compound; case; method; remark; result
hydroxylated monoclinic HfO2(001), with 7.6 bridging OH per nm², then modified (OH replaced by Br: 3.8 per nm²); recoil ejection of HfBr from the surface, kick along the outward normal to the group HfBr as a whole with ligands that it shared with its neighbours, which has 5 Hf-O and 1 Br-Hf bonds to the surface and whose Hf lies 2.60 Å below the highest atom, 1.06 nm² cell at 0 K; r2SCAN+rVV10 on r2SCAN geometries; not checked against measurements; frozen-atom removal energy (to take neutral HfBr far away with every atom frozen) 21.66 eV
bare Cu(110); recoil ejection of Cu from the surface, kick 50° from the outward normal at a random open azimuth to the Cu atom, which has 7 Cu-Cu bonds to the surface and is outermost, 0.72 nm² cell at 0 K; r2SCAN+rVV10 on r2SCAN geometries; the same calculation in r2SCAN missed its lab check on differences between elements' cohesive energies; frozen-atom removal energy (to take neutral Cu far away with every atom frozen) 4.48 eV
amorphous Al2O3 with fluorine, reconstructed; recoil ejection of AlF from the surface, kick along the outward normal to the group AlF as a whole with ligands that it shared with its neighbours, which has 3 Al-O and 1 F-Al bonds to the surface and whose Al lies 2.74 Å below the highest atom, 1.11 nm² cell at 0 K; r2SCAN+rVV10 on r2SCAN geometries; "not checked against measurements; a learned potential made the glass"; frozen-atom removal energy (to take neutral AlF far away with every atom frozen) 13.47 eV
initially bare α-quartz SiO2(0001), closed by siloxane bridges, then modified (added HF: 3.5 per nm²); recoil ejection of SiF(OH) from the surface, kick along the outward normal to the group SiF(OH) as a whole, which has 2 Si-O bonds to the surface and whose Si lies 2.08 Å below the highest atom, 1.44 nm² cell at 0 K; r2SCAN; not checked against measurements; frozen-atom removal energy (to take neutral SiF(OH) far away with every atom frozen) 11.09 eV
initially bare Mo(100), then modified (added F: 5.1 per nm²); recoil ejection of MoF from the surface, kick along the outward normal to the group MoF as a whole with ligands that it shared with its neighbours, which has 9 Mo-Mo and 1 F-Mo bonds to the surface and whose Mo lies 1.48 Å below the highest atom, 0.79 nm² cell at 0 K; r2SCAN+rVV10 on r2SCAN geometries; "the same calculation in r2SCAN missed its lab check on differences between elements' cohesive energies; r2SCAN probably overstates the slab's magnetism"; frozen-atom removal energy (to take neutral MoF far away with every atom frozen) 7.54 eV
initially bare TiN(100), with N replaced by 3 F at 2.8 per nm²; recoil ejection of TiF4 from the surface, kick along the outward normal to the group TiF4 as a whole with ligands that it shared with its neighbours, which has 1 Ti-N and 4 F-Ti bonds to the surface and whose Ti lies 0.20 Å below the highest atom, 0.71 nm² cell at 0 K; PBEsol on r2SCAN geometries; not checked against measurements; frozen-atom removal energy (to take neutral TiF4 far away with every atom frozen) 7.85 eV
initially bare Si(100), with buckled dimers (p(2×2)), then modified (added HBr: 0.8 per nm²); recoil ejection of SiBr from the surface, kick along the outward normal to the group SiBr as a whole, which has 3 Si-Si bonds to the surface and whose Si lies 2.09 Å below the highest atom, 1.18 nm² cell at 0 K; r2SCAN; this method missed its lab check on differences between elements' cohesive energies; frozen-atom removal energy (to take neutral SiBr far away with every atom frozen) 6.35 eV
initially bare MgO(100), with O replaced by 2 Cl at 0.7 per nm²; recoil ejection of Cl from the surface, kick along the outward normal to the Cl atom, which has 2 Cl-Mg bonds to the surface and is outermost, 1.41 nm² cell at 0 K; r2SCAN; not checked against measurements; frozen-atom removal energy (to take neutral Cl far away with every atom frozen) 5.38 eV
bare 4H-SiC(11-20); recoil ejection of Si from the surface, kick along the outward normal to the Si atom, which has 3 Si-C bonds to the surface and lies 0.23 Å below the highest atom, 1.07 nm² cell at 0 K; PBEsol on r2SCAN geometries; not checked against measurements; frozen-atom removal energy (to take neutral Si far away with every atom frozen) 11.55 eV
clean W(110) surface after addition of 21.2 O/nm²; recoil ejection of O from the surface, kick along the outward normal to the O atom, which has 1 O-W bond to the surface and is outermost, 0.85 nm² cell at 0 K; PBEsol on r2SCAN geometries; the same calculation in r2SCAN missed its lab check on differences between elements' cohesive energies; frozen-atom removal energy (to take neutral O far away with every atom frozen) 8.75 eV
β-Si3N4(0001), bare and reconstructed; recoil ejection of Si from the surface, kick along the outward normal to the Si atom, which has 3 Si-N bonds to the surface and lies 0.66 Å below the highest atom, 1.50 nm² cell at 0 K; PBEsol on r2SCAN geometries; not checked against measurements; frozen-atom removal energy (to take neutral Si far away with every atom frozen) 13.82 eV
H-terminated Si0.5Ge0.5(100)-(2×1) (one H per dimer atom) after addition of 3.3 HF per nm²; recoil ejection of SiHF from the surface, kick along the outward normal to the group SiHF as a whole, which has 2 Si-Ge bonds to the surface and whose Si lies 3.13 Å below the highest atom, 1.22 nm² cell at 0 K; r2SCAN+rVV10 on r2SCAN geometries; not checked against measurements; frozen-atom removal energy (to take neutral SiHF far away with every atom frozen) 4.37 eV
amorphous Si2N2O whose surface holds 1.7 NH2, 3.4 OH and 3.4 NH per square nanometre; recoil ejection of NH from the surface, kick along the outward normal to the group NH as a whole, which has 2 N-Si bonds to the surface and whose N lies 1.94 Å below the highest atom, 1.18 nm² cell at 0 K; HSE06 on r2SCAN geometries; "not checked against measurements; a learned potential made the glass"; frozen-atom removal energy (to take neutral NH far away with every atom frozen) 7.37 eV
initially bare amorphous InGaZnO4, then modified (O replaced by 2 F: 0.9 per nm²); recoil ejection of F from the surface, kick along the outward normal to the F atom, which has 1 F-In and 1 F-Ga bonds to the surface and is outermost, 1.16 nm² cell at 0 K; r2SCAN+rVV10 on r2SCAN geometries; "not checked against measurements; a learned potential made the glass"; frozen-atom removal energy (to take neutral F far away with every atom frozen) 5.84 eV
initially bare monoclinic ZrO2(-111), then modified (O replaced by 2 F: 3.0 per nm²); recoil ejection of Zr from the surface, kick along the outward normal to the Zr atom, which has 4 Zr-O and 3 Zr-F bonds to the surface and lies 1.76 Å below the highest atom, 1.33 nm² cell at 0 K; r2SCAN; "not checked against measurements; the free atom's calculated spin isn't the real one's"; frozen-atom removal energy (to take neutral Zr far away with every atom frozen) 25.02 eV
clean Al(111) surface after addition of 3.6 Br/nm²; recoil ejection of AlBr from the surface, kick along the outward normal to the group AlBr as a whole with ligands that it shared with its neighbours, which has 9 Al-Al and 1 Br-Al bonds to the surface and whose Al lies 2.66 Å below the highest atom, 0.83 nm² cell at 0 K; PBEsol on r2SCAN geometries; the same calculation in r2SCAN missed its lab check on differences between elements' cohesive energies; frozen-atom removal energy (to take neutral AlBr far away with every atom frozen) 2.92 eV
AlN (10-10) bearing one F on every topmost Al atom and one H on every topmost N atom; recoil ejection of AlF from the surface, kick along the outward normal to the group AlF as a whole, which has 3 Al-N bonds to the surface and whose Al lies 1.56 Å below the highest atom, 0.93 nm² cell at 0 K; RPBE on r2SCAN geometries; not checked against measurements; frozen-atom removal energy (to take neutral AlF far away with every atom frozen) 7.90 eV
Ge(100)-(2×1):SH,H (one SH and one H per dimer, same-side SH ordering along the row); recoil ejection of H from the surface, kick along the outward normal to the H atom, which has 1 H-Ge bond to the surface and lies 0.89 Å below the highest atom, 1.28 nm² cell at 0 K; r2SCAN+rVV10 on r2SCAN geometries; the same calculation in r2SCAN missed its lab check on differences between elements' cohesive energies; frozen-atom removal energy (to take neutral H far away with every atom frozen) 3.17 eV